C54 titanium digermanide [Fddd, #70], H interstitial
functional: r²SCAN+rVV10
lattice volume expansion due to a single hydrogen interstitial: 3.5 Å3
ΔM_tot of the cell on adding one H atom: 0.00 μ_B